When the magnesium-zinc pair (Mg_Al–Zn_Al) in aluminum nitride (charge +1, spin 3/2, about C1 symmetry, nucleus: N with 3 Al at 1.88 to 1.92 Å and 1 Zn at 2.02 Å, 6.11 Å from the atom with the most spin) is calculated with r2SCAN on HSE06 geometries (remark: the ground state is unsure), the quadrupole coupling eQVzz/h of ¹⁴N is 3.37 MHz and the net spin on the atom (in its Voronoi cell) is 0.364 electrons.
We ran r2SCAN molecular dynamics on one impact of a neutral 25 eV Ar atom on α-quartz SiO2(0001) with a geminal silanol coverage of 9.7 nm⁻² after HCl addition at 2.8 nm⁻² (incident along the normal, on a line that passes 1.88 Å from Cl 2.1 Å above the top and 0.48 Å from H 0.6 Å above the top, slab at 0 K, depths below the host's highest atom, negative above it) (remark: the total energy wasn't well conserved; one trajectory, not a mean) and found that its kinetic energy of the projectile (at 39 fs) is 13.66 eV, its kinetic energy of the projectile (at 41.3 fs) is 10.87 eV, its kinetic energy of the projectile (at 87.5 fs) is 1.71 eV, its kinetic energy of the projectile (at 157.7 fs) is 0.92 eV, its kinetic energy of the projectile (at 232.4 fs) is 0.76 eV and its kinetic energy of the projectile (at 324.6 fs) is 0.82 eV.